Task: estimate the r2SCAN result for a Na_K center in orthorhombic CuK2Sb (Cmcm) (1 in 16).
Answer: a 10.47 Å, b lattice parameter 7.963 Å, lattice parameter c 6.144 Å, average nearest-neighbor distance at the 15-coordinate dopant site 3.800 Å and change in average atomic volume -1.560 %

Task: estimate the r2SCAN result for a Ba_Sr center in orthorhombic CuO3Sr2 (Immm) (1 in 10).
Answer: a 3.542 Å, b lattice parameter 3.948 Å, lattice parameter c 12.64 Å, average nearest-neighbor distance at the 7-coordinate dopant site 2.685 Å and change in average atomic volume 1.812 %

Q: What does r2SCAN give for a Ga_Sn center in hexagonal SnTa2V3 (P63/mmc) (25% Ga)?
A: The a is 5.024 Å, the lattice parameter c is 8.641 Å, the average nearest-neighbor distance at the 12-coordinate dopant site is 2.767 Å and the change in average atomic volume is -1.736 %.

Task: estimate the r2SCAN result for Ta substituting for In in PtIn2 (Fm-3m) (12.5% Ta).
Answer: a 6.377 Å, average nearest-neighbor distance at the 4-coordinate dopant site 2.615 Å and change in average atomic volume -1.281 %

Task: estimate the r2SCAN result for a Re_Ge center in tetragonal Ge2Hf3 (P4/mbm) (1 in 12).
Answer: a 7.124 Å, lattice parameter c 3.723 Å, average nearest-neighbor distance at the 9-coordinate dopant site 2.764 Å and change in average atomic volume 0.760 %

Task: estimate the r2SCAN result for orthorhombic Ag2GeHgSe2Te2 (Fmm2).
Answer: a 8.627 Å, b lattice parameter 8.865 Å, lattice parameter c 12.32 Å, ρ 6.360 g/cc, mean NN distance 2.563 Å and min. internuclear distance 2.402 Å

Task: estimate the r2SCAN result for tetragonal CaNiSi3 (I4mm).
Answer: a 4.060 Å, lattice parameter c 9.667 Å, ρ 3.816 g/cc, mean NN distance 2.421 Å and min. internuclear distance 2.266 Å

Q: What does HSE06 give for Ti substituting for Si (4-fold site) in BaSi4O9 (P-6c2) (1 in 8)?
A: The a is 6.505 Å, the lattice parameter c is 9.478 Å, the average nearest-neighbor distance at the 4-coordinate dopant site is 1.801 Å and the change in average atomic volume is 2.952 %.

Task: estimate the r2SCAN result for a Mg_Ti center in cubic perovskite O3SrTi (1 in 7).
Answer: a 3.930 Å, average nearest-neighbor distance at the 6-coordinate dopant site 2.030 Å and change in average atomic volume 1.310 %

Q: What does r2SCAN give for a Ge_Si center (site 6 of 6) in triclinic P2PdSi3 (P1) (1 in 18)?
A: The a is 4.851 Å, the b lattice parameter is 5.549 Å, the lattice parameter c is 8.112 Å, the average nearest-neighbor distance at the 4-coordinate dopant site is 2.362 Å and the change in average atomic volume is 0.462 %.

Task: estimate the r2SCAN result for Fe substituting for Ti in Mg2TiO4 (P4122) (1 in 4).
Answer: a 5.945 Å, lattice parameter c 8.357 Å, average nearest-neighbor distance at the 6-coordinate dopant site 1.913 Å and change in average atomic volume -1.393 %

Task: estimate the r2SCAN+D3(BJ) result for a N_O center (site 4 of 4) in monoclinic C2HO2 (P21/m) (1 in 16).
Answer: a 6.107 Å, b lattice parameter 5.123 Å, lattice parameter c 6.107 Å, average distance from the dopant atom to the nearest neighboring atom 1.078 Å and change in average atomic volume 1.269 %